Simulation summary

According to DFT (r2SCAN), Sr₃CoN₃ (space group P6₃/m, #176) has a ρ of 4.56 g/cm3, an energy above the convex hull of competing phases of -2 meV per atom and a cohesive energy Ec of 4.20 eV/atom.